PBEsol predicts that the (11-20) surface of CsCO3 (R-3c) (11.9 Å film) has an E_surf of 0.15 J m⁻².

TM gives the (001) surface of CaWF6 (Fm-3m) (12.6 Å thick layer) (remark: doubtful: it includes the strain energy of another functional's geometry) an E_surf of 0.32 J m⁻².

PBEsol predicts that the (100) surface of Co3NiCu3 (I4mm) (6.2 Å thick layer) has an E_surf of 2.45 J m⁻².

PET-OMAD-S (machine-learned potential) gives the (110) surface of Au5Ga2Ge2 (C2/m) (10.5 Å thick layer) an E_surf of 0.63 J m⁻².

HSE06 gives the (11-20) surface of ordered LaAs0.5Sb0.5 (P6_3/mmc) (4.4 Å thick layer) (remark: doubtful: it includes the strain energy of another functional's geometry) an E_surf of 0.77 J m⁻².

MACE-MPA-0 (machine-learned potential) predicts that the (110) surface of MgNi2Ga (P4/mmm) (8.3 Å thick layer) has an E_surf of 1.13 J m⁻².

PBEsol predicts that the (11-20) surface of ordered Mg0.5Cd0.5Te (R3m) (6.9 Å thick layer) has an E_surf of 0.34 J m⁻².

r2SCAN predicts that the (11-20) surface of LaPd2Ga (R-3m) (8.8 Å thick layer) has an E_surf of 1.19 J m⁻².

PBEsol predicts that the (100) surface of Cu8Al (I4/mmm) (7.6 Å thick layer) has an E_surf of 1.86 J m⁻².

HSE06 gives the (101) surface of Sc2HfP2 (P4/mbm) (12.7 Å thick layer) (remark: doubtful: it includes the strain energy of another functional's geometry) an E_surf of 1.93 J m⁻².

HISS predicts that the (010) surface of Cs2AgCuO4 (Amm2) (7.8 Å thick layer) (remark: doubtful: it includes the strain energy of another functional's geometry) has an E_surf of 0.18 J m⁻².

HSE06 gives the (11-20) surface of V2CGe (R3m) (8.8 Å thick layer) (remark: doubtful: it includes the strain energy of another functional's geometry) an E_surf of 2.56 J m⁻².

PET-OMat-S (machine-learned potential) gives the (110) surface of Rb2AgRhCl6 (Fm-3m) (14.0 Å film) an E_surf of 0.20 J m⁻².

MACE-MPA-0 (machine-learned potential) predicts that the (110) surface of Mg3ZnIn2 (P4/mmm) (4.4 Å film) has an E_surf of 0.58 J m⁻².

PBEsol gives the (110) surface of NiAl4 (I4/mmm) (7.8 Å thick layer) an E_surf of 1.44 J m⁻².

r²SCAN+SOC predicts that the (11-20) surface of AlB3As4 (R3m) (8.7 Å film) (remark: doubtful: it includes the strain energy of another functional's geometry) has an E_surf of 0.89 J m⁻².

r2SCAN predicts that the (001) surface of Zr3Se4 (C2/m) (11.8 Å thick layer) has an E_surf of 1.28 J m⁻².

r²SCAN+D4 predicts that the (100) surface of RbCuFCl2 (I4/mcm) (7.3 Å thick layer) has an E_surf of 0.31 J m⁻².

r²SCAN+SOC gives the (10-10) surface of Mg3Y3CuZn2 (P-62m) (19.2 Å thick layer) (remark: doubtful: it includes the strain energy of another functional's geometry) an E_surf of 1.32 J m⁻².

PBEsol predicts that the (100) surface of PdGeBi (C2/m) (13.1 Å thick layer) has an E_surf of 0.61 J m⁻².

HSE06 predicts that the (110) surface of Au8Ag3In2 (Cmmm) (14.0 Å thick layer) (remark: doubtful: it includes the strain energy of another functional's geometry) has an E_surf of 0.73 J m⁻².

HSE06 predicts that the (110) surface of RbAlO2 (I-42d) (4.0 Å thick layer) has an E_surf of 1.12 J m⁻².

r2SCAN predicts that the (100) surface of MnNi3 (I4/mmm) (5.2 Å film) (remark: not the ground state; doubtful: it includes the strain energy of another functional's geometry) has an E_surf of 2.21 J m⁻².

r²SCAN+rVV10 predicts that the (110) surface of Sc3BC3 (P4/mmm) (7.0 Å thick layer) has an E_surf of 1.45 J m⁻².

r2SCAN gives the (010) surface of NiYb (Pnma) (9.7 Å thick layer) an E_surf of 1.23 J m⁻².

PBEsol gives the (001) surface of Al2V2O7 (C2/c) (14.5 Å film) an E_surf of 1.26 J m⁻².

PET-MAD-S 1.6 (machine-learned potential) predicts that the (100) surface of Pd5Sn (C2/m) (12.4 Å film) has an E_surf of 1.66 J m⁻².

r2SCAN gives the (010) surface of Hg3STe2 (Imm2) (13.4 Å thick layer) an E_surf of 0.13 J m⁻².

r²SCAN+rVV10 gives the (100) surface of Nb2RuSi2 (P4/mbm) (12.1 Å film) an E_surf of 3.01 J m⁻².

MACE-MPA-0 (machine-learned potential) predicts that the (010) surface of Zr3Ir2NiZnAl2 (Amm2) (6.1 Å thick layer) has an E_surf of 2.01 J m⁻².

PBEsol gives the (110) surface of CaIn2SnBi2 (Pmc2_1) (8.5 Å thick layer) an E_surf of 0.44 J m⁻².

LDA gives the (001) surface of La4Zn2O (I4/mmm) (14.6 Å film) (remark: doubtful: it includes the strain energy of another functional's geometry) an E_surf of 0.79 J m⁻².